First-principles data

MgPbZnS3 [Imm2, #44], at 2 GPa
functional: PBE0@PBE
calculated direct band gap: 2.909 eV

In3GaAl2Sb6 [P-4m2, #115], +2% biaxial strain in the (001) plane, other dimensions held
functional: MACE-MPA-0 (machine-learned potential)
remark: without LO-TO splitting
highest optical phonon frequency at Γ: 268 cm^-1